Calculated properties

Formula  Symmetry  Case  Method  Remark  Result
PtSeTe  P3m1  -  LDA (VWN)  -  electronic DOS g(EF) 0.359 states/eV per atom
TaZn2  Fd-3m  +0.5% axial strain in the [111] direction  DFT-PBE  -  electronic DOS g(EF) 0.391 states/eV per atom; strain energy per atom 0.204 meV atom⁻¹; uniaxial stress (+ tensile, − compressive) 1.153 GPa
MgSiP2  R-3m  -  DFT-PBEsol  -  electronic DOS g(EF) 0.389 states/eV per atom; average Fermi velocity 8.231 10⁵ m/s; structural energy difference relative to the Pna21 form 143.0 meV atom⁻¹
NiAs-type PtSn  -  -1% axial strain in the [11-20] direction  DFT-PBE  -  electronic DOS g(EF) 0.389 states/eV per atom; average Fermi velocity 9.492 10⁵ m/s; strain energy per atom 0.196 meV atom⁻¹; uniaxial stress (+ tensile, − compressive) -0.414 GPa
CoB  Cmcm  +1.2% uniaxial strain along [100]  DFT (LDA)  -  electronic DOS g(EF) 0.324 states/eV per atom; average Fermi velocity 3.385 10⁵ m/s; strain energy per atom 0.844 meV atom⁻¹; uniaxial stress (+ tensile, − compressive) 3.308 GPa
face-centered cubic tantalum  -  -  rSCAN  -  electronic DOS g(EF) 1.087 states/eV per atom; average Fermi velocity 5.979 10⁵ m/s
Ag2CuSn  P21/m  +3% biaxial strain in the (100) plane  LAK  -  electronic DOS g(EF) 0.266 states/eV per atom
RuPtGa2  P4/mmm  -  DFT-PBEsol  -  electronic DOS g(EF) 0.255 states/eV per atom; average Fermi velocity 7.542 10⁵ m/s
KTiZr2O6  P4/mmm  -  DFT (LDA)  -  electronic DOS g(EF) 0.233 states/eV per atom; spin polarization near the Fermi level 100 %; largest local magnetic moment (spin contribution) 1.184 μ_B
BaGe  Cmcm  +1% uniaxial strain along [001]  DFT-PBE  -  electronic DOS g(EF) 0.326 states/eV per atom; uniaxial stress (+ tensile, − compressive) 0.546 GPa
PbRuO3  Pm-3m  at 10 GPa  DFT-PBEsol  -  electronic DOS g(EF) 0.604 states/eV per atom; spin polarization near the Fermi level -3.08 %; largest local magnetic moment (spin contribution) 0.506 μ_B
PtNi3Al4  P4/mmm  +1.6% equibiaxial strain in (001)  DFT-r2SCAN  -  electronic DOS g(EF) 0.399 states/eV per atom
AuHgPb8  C222  keeping the AuHgSn8 lattice  DFT-PBE  doubtful  electronic DOS g(EF) 0.332 states/eV per atom
RuSi2  Fm-3m  keeping the NiSi2 lattice  LDA+SOC  -  electronic DOS g(EF) 0.692 states/eV per atom; average Fermi velocity 5.644 10⁵ m/s
Pt5NiGe2Si2  Cm  -1% equibiaxial strain in (001)  DFT (LDA)  -  electronic DOS g(EF) 0.367 states/eV per atom; strain energy per atom 2.760 meV atom⁻¹; ⟨σ∥⟩ (tension positive) -2.751 GPa
HfMoP2  Imm2  -3.6% axial strain along [100] at fixed cross-section  DFT-PBE  -  electronic DOS g(EF) 0.168 states/eV per atom; average Fermi velocity 3.327 10⁵ m/s; strain energy per atom 21.07 meV atom⁻¹; uniaxial stress (+ tensile, − compressive) -11.80 GPa